Simulation summary

Hf3S4Te2 in P3m1, Zr substituting for Hf (site 2 of 3), 1 in 12 | HSE06+D3(BJ) | density of electronic states g(E) within roughly 0.4 eV on either side of the Fermi level: 0.147 states/eV per atom
Mo$_{3}$Ni$_{2}$W$_{3}$ in P4mm, no. 99 | BLYP | density of electronic states g(E) within roughly 0.4 eV on either side of the Fermi level: 0.863 states/eV per atom